scheelite calcium tungstate, sheared by +2.25% between the [110] and [001] axes
functional: r2SCAN meta-GGA
median photon energy of the optical transitions: 8.804 eV
energy relative to the unstrained structure: 0.712 meV atom⁻¹
shear stress component: 0.771 GPa

FeCoPb [#194]
functional: DFT-LDA
magnetization M: 1.11 Bohr magnetons per atom

seleninyl fluoride (SeOF2) [#29]
functional: HSE06+D3
calculated energy band gap: 5.62 eV

FeAg12In3 [#123]
functional: DFT (PBEsol)
wavenumber of the lowest-lying optical phonon at the Brillouin zone centre (negative if imaginary): 42.46 cm⁻¹

Na2CdSiS4 [#121]
functional: DFT (PBEsol)
bulk modulus B_0: 41 GPa

Sc2InS [#166], +3% [1-100] uniaxial strain
functional: WC
N(E) within ~0.2 eV of E_F: 0.523 states/eV per atom
mean Fermi velocity ⟨v_F⟩: 3.754 10⁵ m/s

RuFeIr4 [#47]
functional: DFT-LDA
remark: doubtful
E_MCA (positive: easy axis, negative: easy plane): -0.251 meV atom⁻¹
magnetocrystalline anisotropy constant K (K > 0 for an easy axis): -3.073 MJ/m³

ordered Ta0.5Nb0.5Mo6 [#148], biaxially strained by +1.5% in the (0001) plane
functional: SevenNet-l3i5 (machine-learned potential)
energy relative to the unstrained structure: 4.306 meV atom⁻¹
mean biaxial stress (tension positive): 2.755 GPa